Computed values

hydroxylated α-cristobalite SiO2(101) with 4.9 single silanols per nm², reaction O-MoCl4* + AlEt3 → O-MoEtCl3* + AlEt2Cl (ligand swap with a co-reactant; following O-H* + MoCl5 → O-MoCl4* + HCl; the grafted Mo is bonded to one O of the surface), 1.63 nm² cell by r2SCAN+rVV10 -> bond distance of the new Mo-C bond in the product state 2.13 angstrom